Simulation summary

compound & symmetry & case & method & remark & E_surf [J m-2] \\
\hline
(11-20)-oriented SnInAg surface & R3m & 8.4 Å thick layer & r2SCAN+SOC & doubtful: it includes the strain energy of another functional's geometry & 0.27 \\
(110)-oriented NiAs-type SnIr surface & - & 10.4 Å thick layer & SOGGA & - & 1.47 \\
(110)-oriented Ta2Ba2O7 surface & C2/m & 6.2 Å thick layer & LDA & doubtful: it includes the strain energy of another functional's geometry & 0.58 \\
(010)-oriented Hf3BSe3 surface & P2_1/m & 5.3 Å thick layer & SevenNet-l3i5 (machine-learned potential) & - & 1.23 \\
(010)-oriented RbSbF3Br surface & P-1 & 6.8 Å thick layer & HSE06 & - & 0.10 \\
(100)-oriented FeMn3 surface & I4/mmm & 7.0 Å thick layer & PET-OMat-S (machine-learned potential) & - & 2.67 \\
(100)-oriented TcCoSr2O6 surface & I4/m & 10.9 Å thick layer & r²SCAN & not the ground state & 0.95 \\
(010)-oriented CdPt2Ca2 surface & Immm & 5.8 Å thick layer & r²SCAN & - & 1.06 \\
(110)-oriented Cu2Au4Ba3 surface & C2/m & 8.5 Å thick layer & LDA & doubtful: it includes the strain energy of another functional's geometry & 1.08 \\
IrRhPd & P-3m1 & (10-10) surface, 4.7 Å film & r²SCAN & - & 2.34 \\
(110)-oriented FeTaZr2 surface & P4mm & 6.6 Å thick layer & HSE06 & doubtful: it includes the strain energy of another functional's geometry & 1.81 \\
Ni3Au2CuSn6 & P-31m & (10-10) surface, 6.1 Å film & r2SCAN+rVV10 & - & 1.24 \\
(010)-oriented Sc6PAs5 surface & C2/m & 11.4 Å thick layer & PBEsol & - & 1.48 \\
SrSO3 & P21/m & (010) surface, 10.5 Å film & LDA & doubtful: it includes the strain energy of another functional's geometry & 0.81 \\
(100)-oriented CuRh8 surface & I4/mmm & 8.0 Å thick layer & PBEsol & - & 2.76 \\
(110)-oriented Ti2ZrHfN4 surface & P4mm & 6.6 Å thick layer & r2SCAN+rVV10 & - & 1.72 \\
InBr2 (indium dibromide) & Pnna & (001) surface plane, 15.5 Å thick layer & r²SCAN & - & 0.06 \\
(100)-oriented Ni2PtW surface & I-4m2 & 5.5 Å thick layer & vdW-DF-C09 & doubtful: it includes the strain energy of another functional's geometry & 3.45 \\
(11-20)-oriented AlZnPdBa surface & R3m & 8.7 Å thick layer & r²SCAN & - & 0.84 \\
(001)-oriented rock-salt neptunium monosulfide surface & - & 13.5 Å thick layer & MACE-MPA-0 (machine-learned potential) & - & 0.84 \\
Zr8N3O2 & C2/m & (110) surface, 5.5 Å film & PBEsol & - & 1.95 \\
(100)-oriented CuHf2Ge2 surface & C2/m & 8.9 Å thick layer & r2SCAN+SOC & - & 1.94 \\
(10-10)-oriented Ni3V surface & P6_3/mmc & 8.5 Å thick layer & vdW-DF-cx & doubtful: it includes the strain energy of another functional's geometry & 3.04 \\
ScZrS & P4/nmm & (100) surface, 3.6 Å film & r2SCAN+SOC & doubtful: it includes the strain energy of another functional's geometry & 1.43 \\